Crystal	Space group	Method	Formation energy per atom [eV atom⁻¹]
LaCoF5	C2/c	r2SCAN+U	-3.49